DFT results

According to r2SCAN+rVV10, initially clean anatase TiO2(101) after adsorption of 5.2 HF/nm² (1.16 nm² surface cell) (remark: from a provisional projection) has a mean H-O ICOHP for added H bonded to 1 O of -9.33 eV and an average H–O ICOBI of added H atoms coordinated to 1 O of 0.78.

At the r2SCAN+rVV10 level, hydroxylated m-HfO2(001) (7.6 bridging OH/nm²) after adsorption of 0.9 HF/nm² (1.05 nm² surface cell) (remark: from a provisional projection) shows a mean H-O ICOHP for added H bonded to 1 O of -9.25 eV and an average H–O ICOBI of added H atoms coordinated to 1 O of 0.78.

At the r2SCAN+rVV10 level, the surface of amorphous Al2O3, initially clean, with HCl adsorbed at an areal density of 2.7 nm⁻² (1.11 nm² surface cell) (remark: a rebuilt layer, which a real surface needn't reach; from a provisional projection; one patch of a glass that a learned potential made) shows a mean H-O ICOHP for added H bonded to 1 O of -8.87 eV and an average H–O ICOBI of added H atoms coordinated to 1 O of 0.72.

According to r2SCAN+rVV10, hydroxylated α-cristobalite SiO2(101) (4.9 single silanols/nm²) after adsorption of 1.2 HCl/nm² (1.63 nm² surface cell) (remark: from a provisional projection) has a mean H-O ICOHP for added H bonded to 1 O of -7.84 eV and an average H–O ICOBI of added H atoms coordinated to 1 O of 0.61.